Simulation summary

formula & method & γ [J m-2] & clearing chemical potential [eV] & average surface stress f [N/m] & distance to the nearest phase boundary [eV] & segregation energy ΔE$_{seg}$ [eV] \\
\hline
In in Si(001) at −3.7% strain under H at Δμ = −0.12 eV & DFT (r2SCAN) & 0.397 & -1.03 & 1.02 & 0.013 & -0.627 \\